1. bimolecular gas-phase exchange InF3 + SiH(CH3)3 → InHF2 + SiF(CH3)3: ωB97X-D3(BJ) In-F distance (reacting bond in the first reactant) 1.92 Å, In-F Mayer bond order (reacting bond in the first reactant) 0.91, Hirshfeld charge on the In in the first reactant 0.99 e, Si-H distance (reacting bond in the second reactant) 1.49 Å, Si-H Mayer bond order (reacting bond in the second reactant) 0.94, Hirshfeld charge on the Si in the second reactant 0.36 e
2. initial complex of InH2F with AlH3 on the gas-phase ligand-exchange pathway to InH3 + AlH2F, S = 0: ωB97X-D3(BJ) In-F distance (bond that the reaction breaks) 1.95 Å, In-F Mayer bond order (bond that the reaction breaks) 0.81, Al-H distance (bond that the reaction breaks) 1.75 Å, Al-H Mayer bond order (bond that the reaction breaks) 0.54, In-H distance (bond that the reaction forms) 1.91 Å, In-H Mayer bond order (bond that the reaction forms) 0.40